Formula; Case; Method; Potential energy relative to the perfect crystal at 7.44 fs [eV]; Potential energy relative to the perfect crystal at 9.72 fs [eV]; Potential energy relative to the perfect crystal at 12.04 fs [eV]; Potential energy relative to the perfect crystal at 19.2 fs [eV]; Potential energy relative to the perfect crystal at 26.71 fs [eV]; Potential energy relative to the perfect crystal at 40.22 fs [eV]
ordered In0.5Ga0.5As; As recoil, zinc blende, CuAu-type order, NN shell 2 Ga + 2 In, N = 144 atoms, 0 K, recoil at ~3° to [111] and 70° to the nearest bond, impact parameter 2.2 Å w.r.t. the As atom 3.3 Å ahead, one trajectory, E_recoil = 9.95 eV; r2SCAN molecular dynamics; 0.51; 0.78; 1.05; 1.82; 2.51; 4.21